DFT results

According to HSE06 ΔSCF on r2SCAN+rVV10 geometries, an N atom (in C6H18N3Sn; bonded to 2 C and Sn) of the adsorbed product of the step O-H* + Sn(NMe2)4 → O-Sn(NMe2)3* + HNMe2 on hydroxylated α-cristobalite SiO$_{2}$(101) (single silanols, 4.9 OH/nm²) (coverage 0.61 per nm²) (remark: its lab check passed, but had no case like this; the product may have lower forms) has a core-level N 1s binding energy (from the vacuum level of the adsorbate-free surface, calibrated to one measured line) of 404.28 eV.
According to HSE06 ΔSCF on r2SCAN+rVV10 geometries, an N atom (bonded to 2 C and Zr; one of 2 alike) of intact adsorbed Zr(NMe2)4 on a-HfO$_{2}$ (6.7 OH/nm²) (coverage 0.84 per nm²) (remark: its lab check passed, but had no case like this; one small patch, and a learned potential made the glass; at best metastable, as a reacted form is lower; a bond of the surface opens) has a core-level N 1s binding energy (from the vacuum level of the adsorbate-free surface, calibrated to one measured line) of 402.22 eV.
According to r2SCAN ΔSCF on r2SCAN+rVV10 geometries, an N atom (bonded to 2 C and Ta; N-C 1.40 to 1.46 Å, N-Ta 2.07 Å; one of 3 alike) of intact adsorbed Ta(NMe2)5 on Ir(111) with one fcc-bound O atom per four top-layer Ir atoms (2×2 periodicity) (coverage 0.98 per nm²) (remark: its lab check passed, but had no case like this; at best metastable, as a reacted form is lower) has a core-level N 1s binding energy (from the Fermi level, calibrated to one measured line) of 397.71 eV.
According to RPBE ΔSCF on r2SCAN+rVV10 geometries, an N atom (bonded to 2 C and Hf, and to Mo of the surface) of intact adsorbed Hf(NMe2)4 on Mo(110) with one threefold-site O atom per two top-layer Mo atoms (2×1 periodicity) (coverage 0.89 per nm²) (remark: its lab check passed, but had no case like this; partly dissociated, with a bond stretched by over 18%; at best metastable, as a reacted form is lower) has a core-level N 1s binding energy (from the Fermi level, calibrated to one measured line) of 398.24 eV.
At the PBEsol ΔSCF on r2SCAN+rVV10 geometries level, an N atom (bonded to N, and to 2 Rh of the surface) of intact adsorbed N2O on adsorbate-free Rh (111) facet (coverage 1.01 per nm²) (remark: at best metastable, as a reacted form is lower) shows a core-level N 1s binding energy (from the Fermi level, calibrated to one measured line) of 397.68 eV.
At the RPBE ΔSCF on r2SCAN+rVV10 geometries level, an N atom (in N2; bonded to N) of reacted N2O (split into N2 (on Co) and O (on Si)) on clean Si-Co-Si trilayer-terminated CoSi$_{2}$(111) (coverage 0.91 per nm²) (remark: its lab check passed, but had no case like this; other products may be lower) shows a core-level N 1s binding energy (from the Fermi level, calibrated to one measured line) of 398.47 eV.
According to HSE06 ΔSCF on r2SCAN+rVV10 geometries, an N atom (bonded to 2 C and Sn, and to Si of the surface) of intact adsorbed Sn(NMe2)4 on amorphous Si$_{3}$N$_{4}$ (NH$_{2}$: 4.3 nm⁻², NH: 4.3 nm⁻²) (coverage 0.86 per nm²) (remark: its lab check passed, but had no case like this; one small patch, and a learned potential made the glass; the surface is metastable, as it has a lower form; partly dissociated, with a bond stretched by over 18%; a bond of the surface opens) has a core-level N 1s binding energy (from the vacuum level of the adsorbate-free surface, calibrated to one measured line) of 403.70 eV and a core-level N 1s binding-energy shift (relative to the substrate's own line) of 2.63 eV.
At the RPBE ΔSCF on r2SCAN+rVV10 geometries level, a surface N atom (bonded to 5 Ti, and to C of the adsorbate; 0.4 Å above the adsorbate-free surface's top heavy atom) beside intact adsorbed tBuCOOH on pristine TiN(100) (coverage 0.86 per nm²) (remark: its lab check passed, but had no case like this; at best metastable, as a reacted form is lower) shows a core-level N 1s binding energy (from the Fermi level, calibrated to one measured line) of 397.39 eV and a core-level N 1s binding-energy shift (relative to the substrate's own line) of 0.17 eV.
According to RPBE ΔSCF on r2SCAN+rVV10 geometries, an N atom (bonded to 2 C and Si) of gaseous (di-sec-butylamino)silane (SiH3(NsBu2)) (isolated molecule) has a core-level N 1s binding energy (from the vacuum level, calibrated to one measured line) of 403.51 eV and a core-level N 1s binding-energy shift (relative to N bonded to 3 H in gaseous NH3) of -2.01 eV.
At the HSE06 ΔSCF on r2SCAN+rVV10 geometries level, an N atom (bonded to 2 C and Ta, and to Ga of the surface) of intact adsorbed Ta(NMe2)5 on bare amorphous InGaZnO4 (coverage 0.86 per nm²) (remark: its lab check passed, but had no case like this; one small patch, and a learned potential made the glass; partly dissociated, with a bond stretched by over 18%; at best metastable, as a reacted form is lower; a bond of the surface opens) shows a core-level N 1s binding energy (from the vacuum level of the adsorbate-free surface, calibrated to one measured line) of 404.32 eV.
At the PBEsol ΔSCF on r2SCAN+rVV10 geometries level, a surface N atom (bonded to 3 Al, and to Al of the adsorbate; level with the adsorbate-free surface's top heavy atom; one of 2 alike) beside reacted AlCl3 (split into AlCl2 (on Al and N) and Cl (on Al)) on pristine AlN(10$\bar{1}$0) (coverage 1.08 per nm²) (remark: its lab check passed, but had no case like this; other products may be lower) shows a core-level N 1s binding energy (from the vacuum level of the adsorbate-free surface, calibrated to one measured line) of 401.69 eV and a core-level N 1s binding-energy shift (relative to the substrate's own line) of 0.33 eV.
At the RPBE ΔSCF on r2SCAN+rVV10 geometries level, an N atom (bonded to 2 H and C, and to Ru of the surface) of intact adsorbed MeNH2 on adsorbate-free Ru (0001) facet (coverage 0.99 per nm²) (remark: its lab check passed, but had no case like this) shows a core-level N 1s binding energy (from the Fermi level, calibrated to one measured line) of 399.83 eV.